Calculated properties

| Crystal | Case | Functional | Density of states within about 0.2 eV of the Fermi energy [states/eV per atom] |
|---|---|---|---|
| pyrite-type iridium(IV) oxide | (110) slab, film 8.6 angstroms in thickness | DFT-LDA | 0.676 |